Computed values

With ωB97M-V//ωB97X-D3(BJ), we obtain for the gas-phase ion-pair formation e⁻ + Al(iPr)Cl → Al(iPr)⁺ + Cl⁻ + e⁻ (remark: not checked against measurements) a thermochemical threshold at 0 K of 7.16 eV.
With rev-vdW-DF2, we obtain for the reaction CH2C* → CH2* + C* on Sc/Si-terminated ScSi(010) (axes c < a < b) (remark: not checked against measurements; the program warned about an electronic state) a reaction energy relative to isolated adsorbed species, without coadsorbate interactions of 0.93 eV.
Calculations on few-layer WS$_{2}$ (7 layers, AbA BcB CaC AbA BcB CaC AbA stacking order) (sites lettered from the bottom, anions in capitals) with rev-vdW-DF2 (remark: not checked against measurements) yield a cell parameter a (kept at the isolated-layer value) of 3.170 Å, a binding energy per interface between layers of 22.59 meV Å⁻², an electrostatic potential jump from the vacuum below to the vacuum above of -366.3 mV and an OOP 2D polarization (positive when pointing up) of -3.243 pC/m.
Calculations on the reaction Co(O)H$_{2}$(g) → CoH$_{2}$(g) + O(g) with B2GP-PLYP-D3(BJ)//ωB97X-D3(BJ) (remark: not checked against measurements; the double hybrid and the other functionals disagree; spin-contaminated; a species has a lower, rearranged form; the neutral has a lower form) yield a BDE(0 K) of 1.91 eV.